Q: What does r²SCAN give for LaPd₂VO₆ [No. 133]?
A: The net magnetization is 0.00 μB/atom.

Task: estimate the r²SCAN result for HfMn₂C₂ [No. 2] (remark: the magnetic order is undecided).
Answer: net magnetization 0.96 μB/atom

Task: estimate the r²SCAN result for Zr₃MoN₅ [No. 12].
Answer: net magnetization 0.00 μB/atom

Task: estimate the r²SCAN result for Sc₄MgSi₂ [No. 2] (remark: the magnetic order is undecided).
Answer: net magnetization 0.00 μB/atom